First-principles data

Calculations on LiCl in P63mc with DFT-PBE yield a min. optical phonon freq. at Γ (imag. as negative) of 73.57 cm-1.
With PET-OMat-S (machine-learned potential), we obtain for KCrO2 in R-3m (remark: not the ground state) a min. optical phonon freq. at Γ (imag. as negative) of 126.9 cm-1.
With DFT-PBEsol, we obtain for MgTiGeO5 in Amm2 a min. optical phonon freq. at Γ (imag. as negative) of 114.4 cm-1.
Calculations on PbLi2Sn in Fm-3m (under +4.5% shear between [110] and [001]) with MACE-MPA-0 (machine-learned potential) yield a min. optical phonon freq. at Γ (imag. as negative) of 44.22 cm-1.
With PET-OMat-S (machine-learned potential), we obtain for a two-dimensional structure of Sb2SeTe2 (+1.5% equibiaxial in-plane strain) a min. optical phonon freq. at Γ (imag. as negative) of 46.36 cm-1.
With rigid-ion Morse (force field), we obtain for MgZn2O3 in I-4m2 (+2.4% (001) biaxial strain, out-of-plane dimension fixed) a min. optical phonon freq. at Γ (imag. as negative) of 144.5 cm-1.
With DFT-r2SCAN, we obtain for InSnTe2 in P4/mmm (-0.5% biaxial strain in the (001) plane) a min. optical phonon freq. at Γ (imag. as negative) of 33.47 cm-1.
With GFN1-xTB (tight binding), we obtain for InN in F-43m (-4.5% biaxial strain in the (001) plane) a min. optical phonon freq. at Γ (imag. as negative) of 439.0 cm-1.